[r2SCAN+SOC] AuGa2InLa in Imm2: E_form = -0.70 eV/atom
[mTASK] Mn2MoO6 in P-31m: net magnetization = 0.89 Bohr magnetons per atom